{"compound": "bare Ru(0001) versus amorphous HfO2 with 6.7 OH per nm²", "system": "initial uptake of (2,4-dimethylpentadienyl)(ethylcyclopentadienyl)ruthenium with no inhibitor, precursor at 10 Pa", "method": "transition-state theory on rev-vdW-DF2//r2SCAN+rVV10 (no better than guessing on published processes)", "remark": "this method missed its lab check on sticking probabilities; first steps on ideal surfaces, not a film's selectivity; one patch of a glass that a learned potential made; this approach missed its lab check on selectivity; uptake on Ru(0001) may be too high", "log10 of the uptake rate ratio of Ru(0001) to HfO2 at 150 °C": 8.8, "log10 of the uptake rate ratio of Ru(0001) to HfO2 at 250 °C": 8.3, "log10 of the uptake rate ratio of Ru(0001) to HfO2 at 350 °C": 7.9}